DFT results

When LaCu₄In in Cmmm is calculated with SOGGA, the heat of formation is -0.2 eV per atom.
When GaAl₄BP₆ in Cm is calculated with r²SCAN+D3(BJ) (remark: doubtful: it includes the strain energy of another functional's geometry), the heat of formation is -0.5 eV per atom.
We ran HSE on Mg₂CdZn₂O₅ in R3m and found that its heat of formation is -1.9 eV per atom.
When CsLiHgF₆ in P312 is calculated with GGA-PBEsol, the heat of formation is -1.8 eV per atom.
When BaMgAg in I4/mmm is calculated with r²SCAN, the heat of formation is -0.2 eV per atom.
When FeGe₂ in Fmmm is calculated with HSE, the heat of formation is 0.1 eV per atom.
When NbAu in P4/mmm is calculated with HSE, the heat of formation is -0.1 eV per atom.
We ran r²SCAN+SOC on BaSrPd₂As₂ in P3̄m1 and found that its heat of formation is -1.1 eV per atom.
When WCo₂ in Cmcm is calculated with RPA@r²SCAN, the heat of formation is 0.1 eV per atom.
When ScZrRhCu in F4̄3m is calculated with GGA-PBEsol, the heat of formation is -0.5 eV per atom.
We ran BEEF-vdW on thortveitite-type In₂Ge₂O₇ and found that its heat of formation is -1.7 eV per atom.
When CaSn₂S₃ in P3̄m1 is calculated with GGA-PBEsol, the heat of formation is -1.0 eV per atom.
We ran GGA-PBEsol on CdPbSeTe in P3m1 and found that its heat of formation is -0.3 eV per atom.
When K₂InBiI₆ in R3 is calculated with r²SCAN, the heat of formation is -1.1 eV per atom.
We ran HSE on CdAlPSe in R3m and found that its heat of formation is -0.7 eV per atom.
When YInCu₂Te₄ in P2/m is calculated with optPBE-vdW, the heat of formation is -0.5 eV per atom.
We ran PET-OMAD-S (machine-learned potential) on In₇P₂As₅ in R3m and found that its heat of formation is -0.2 eV per atom.
When In₂Ga₂PSbN₂ in Pm is calculated with PET-OMat-S (machine-learned potential), the heat of formation is 0.0 eV per atom.
We ran r²SCAN+rVV10 on Ga7AlN4P4 in P3m1 (remark: doubtful: it includes the strain energy of another functional's geometry) and found that its heat of formation is -0.4 eV per atom.
We ran SCAN on HfTeSe₂S₂ in P1̄ (remark: doubtful: it includes the strain energy of another functional's geometry) and found that its heat of formation is -0.8 eV per atom.
When ZnY₃N in Pmmm is calculated with PET-OMat-S (machine-learned potential), the heat of formation is -0.7 eV per atom.
We ran SevenNet-l3i5 (machine-learned potential) on LaZn3In in I4mm and found that its heat of formation is -0.4 eV per atom.
We ran GGA-PBEsol on BeCdGe₂As₄ in I4̄ and found that its heat of formation is -0.1 eV per atom.
We ran MACE-MPA-0 (machine-learned potential) on La₂AlSi in Amm2 and found that its heat of formation is -0.6 eV per atom.